DFT results

formula	symmetry	system	method	result
triclinic Sc$_5$Te$_4$Se$_4$	P$\bar{1}$	-	r²SCAN+rVV10	formation energy from the elements -1.57 eV atom⁻¹
orthorhombic Y$_2$HfO$_5$	Cmcm	-	HSE06	computed direct band gap 5.94 eV; computed band gap including spin-orbit coupling 5.79 eV
triclinic NiHf$_{15}$O$_{32}$	P1	-	r2SCAN	modulus of elasticity in shear 101 GPa; Young's modulus E 262 GPa
triclinic Sr$_2$ZrSnSi$_2$O$_{10}$	P$\bar{1}$	-	HSE06	static dielectric constant 14.5
orthorhombic CsCuThTe$_3$	Cmcm	-	r²SCAN+rVV10	calculated density 6.25 g/cm^3; energy above the convex hull of competing phases -42 meV/atom; crystal binding energy relative to isolated atoms 4.32 eV atom⁻¹
BiSbSiO6	P312	-	G0W0 with spin-orbit coupling	computed bandgap 4.16 eV
triclinic La$_3$LuMo$_6$O$_{24}$	P1	NSP calculation	r²SCANh	computed direct band gap 4.67 eV; calculated density 5.20 g/cm^3
orthorhombic Ta$_5$O$_{11}$Cl$_2$	Amm2	scheme: MBD-FI, parts: layers	HSE06+TS (on r²SCAN+D4's structures)	HSE06+TS exfoliation energy 12.8 meV Å⁻²